Simulation summary

| formula | space group | case | theory | result |
|---|---|---|---|---|
| CdZn3TeSSe2 | Amm2, No. 38 | - | r2SCAN | formation energy -0.70 eV per atom |
| LaPdGe2Si | I4mm, No. 107 | +1% biaxial strain in the (100) plane | OFR2 | average volume per atom 19.4 Å^3/atom |
| Ti2VGe2Si4 | C222, No. 21 | - | PBEsol | θ_D from the mean sound velocity 668.1 K |
| TaNbCo6 | Fm-3m, No. 225 | +1% biaxial strain in the (110) plane | r2SCAN | density of states within about 0.2 eV of the Fermi energy 0.727 states/eV per atom; strain energy 3.948 meV/atom; mean in-plane stress (negative in compression) 5.273 GPa |